formula  theory  remark  substitutional W energy relative to the most stable W site there [eV]  energy difference between the substitutional W–vacancy pair on Ru sites and the most stable state of W there [eV]
W diffusion along the (11-22)[1-100] symmetric tilt grain boundary in hcp Ru  PBEsol  the same calculation in r2SCAN missed its lab check  0.00  2.43